According to r²SCAN, Ca₂PdPtO₆ [P312, trigonal] has an energy relative to the composition-weighted average of CaPdO₃ and CaPtO₃ in their P6322 forms of -2.425 meV/atom.